Simulation summary

Th2SiC (space group No. 166)
functional: r2SCAN+rVV10
magnetic moment per atom: 0.00 Bohr magnetons per atom

BiZr3N2 (space group P63/mmc), (0001) surface
functional: r2SCAN
surface energy per unit area: 0.48 J/m²

La4CuAl3O12 (space group No. 15), neutral O vacancy defect
functional: r2SCAN
vacancy-induced change in total magnetic moment: 0.00 μB

Sc3InO6 (space group No. 206), (111) surface, slab: large
functional: the study of adsorption in HSE06 (starting from r2SCAN's structures)
HSE06 ΔE_ads(O): 2.95 eV

Mg21Ta10N30 (space group P-1)
functional: r2SCAN
cell volume per atom: 10.6 Å³/atom

Hf5Si3 (space group No. 140)
functional: r2SCAN
ρ: 11.15 g/cm3
energy above the convex hull of competing phases: 87 meV atom⁻¹
cohesion energy: 6.46 eV per atom
Fermi-level density of states: 0.48 per eV per atom
experimental value: Hf5Si3 (Mn5Si3 type, P63/mcm): density 10.83 g/cm³

Li2Sc3Ti4N9 (space group C2/m)
functional: HSE06
magnetic moment per atom: 0.00 Bohr magnetons per atom

Cu15CdZnB15S32 (space group P1)
functional: B3LYP
calculated band gap: 3.34 eV